Computed values

According to OFR2, Ga3Cu3TiHf2 [Amm2] (remark: doubtful: it includes the strain energy of another functional's geometry) has an energy of mixing from HfCuGa and TiCuGa in the P-62m structure of 2.777 meV/atom.